Computed values

Crystal; System; Method; Remark; Result
H-terminated Si(111); "reaction GeCl4(g) + H* → GeCl3* + HCl(g) (exchange with a surface group; the two bonds swap partners) at a surface Si atom, surface supercell of 1.15 nm²"; transition-state theory on HSE06-D3(BJ)//r2SCAN+rVV10 with a ωB97M-V cluster correction; not checked against measurements; "log10 of the gas-surface reaction rate in s⁻¹ per free site at a reactant gas pressure of 1 Torr and 400 °C -13.4; log10 of the gas-surface reaction rate in s⁻¹ per free site at a reactant gas pressure of 1 Torr and 600 °C -9.6; log10 of the gas-surface reaction rate in s⁻¹ per free site at a reactant gas pressure of 1 Torr and 800 °C -7.2; log10 of the gas-surface reaction rate in s⁻¹ per free site at a reactant gas pressure of 1 Torr and 1000 °C -5.5; common logarithm of the rate constant in s⁻¹ for the adsorbed reactant to cross the barrier at 400 °C -5.0; common logarithm of the rate constant in s⁻¹ for the adsorbed reactant to cross the barrier at 600 °C -0.8"
initially clean Cu(100) with 7.9 Cl atoms added per nm²; recoil ejection of CuCl from the surface, collective kick of the CuCl unit (shared ligands in) along the surface normal, outward, 8 Cu–Cu, 1 Cu–Cl and 3 Cl–Cu bonds to the surface, Cu at −1.66 Å relative to the highest atom, 1.01 nm² cell, 0 K; DFT-r2SCAN; this method missed its lab check on differences between elements' cohesive energies; frozen-geometry removal energy E_rem of neutral CuCl 4.55 eV
beta-Si3N4; Tc_Si center, overall spin moment 3 μB when the defect charge is -4, 2 μB when it is -5; DFT-r2SCAN; "one charge is never the lowest (negative U); an unsure charge correction; such energies were too low in their lab check"; "vertical photoluminescence energy for electron capture at charge -4 0.33 eV; vertical defect-to-conduction-band transition energy, initial charge -5 1.57 eV; E_em for hole capture at q = -5 (vertical, if radiative) 3.42 eV; Franck-Condon photoionization energy for hole release from charge -4 4.66 eV"
reaction Rh(CH2CHCHCH2)(Cp)* → Rh(cyclo[CCHCHCHCH])(CH2CHCHCH2)* + H* on Rh(211) precovered with 7.3 CO per nm²; A = 1.78 nm²; harmonic transition-state theory on rev-vdW-DF2; "this method missed its lab check on clean surfaces' barriers; may be too fast, as any rise to the separated fragments isn't counted"; "log₁₀ of the forward rate constant k_f (s⁻¹) at 200 °C 1.5; log₁₀ of the forward rate constant k_f (s⁻¹) at 300 °C 3.5; log₁₀ of the forward rate constant k_f (s⁻¹) at 400 °C 4.9; log10(s_r) at 300 °C, with s_r the reactive sticking coefficient without blocking by the layer 0.0"